DFT results

tetragonal copper nitroprusside (FeCuC5N6O) by DFT-HSE06 => maximum atom-resolved spin moment 0.797 Bohr magnetons
Ba2V3O9 in P2_1, +0.75% [001] uniaxial strain by r2SCAN+D3(BJ)-ATM => maximum atom-resolved spin moment 0.768 Bohr magnetons, E_strained − E_unstrained 0.221 meV per atom, uniaxial stress σ (positive in tension) 0.650 GPa
MnSe in Pmc2_1, with the lattice vectors of MnS by B3PW91 => maximum atom-resolved spin moment 4.201 Bohr magnetons
stannite-type CuMn2InSe4, (001) biaxial strain, ε = -2.25% by DFT (LDA) => maximum atom-resolved spin moment 4.527 Bohr magnetons